CuCdF4 in I4/mcm, at 300 kelvin; DFT (r2SCAN); frequency below which heat is carried in 100 nm grains (50%) 65 cm-1; frequency below which heat is carried in 100 nm grains (90%) 243 cm-1